First-principles data

According to B3LYP-D4/C-PCM with no outer waters, aqueous [WO3(H3SiO4)]⁻ (tetrahedral, singlet, ligand bound by 1 O, protonated at O ×3; ligand, in any protonation state: silicate) has a bond length between W and the ligand O atom of 1.906 Å and a W–O(oxo) bond distance of 1.762 Å.